Computed values

* PbFeO(BO3) in Pnma: DFT-r2SCAN elastic constant C44 69.7 GPa, elastic constant C66 44.7 GPa
* α-gadolinium: DFT-r2SCAN elastic constant C44 22.8 GPa, elastic constant C66 24.7 GPa [measured: C44 = 20.8 GPa (single crystal)]
* chalcopyrite copper gallium telluride: DFT-r2SCAN elastic constant C44 37.3 GPa, elastic constant C66 37.9 GPa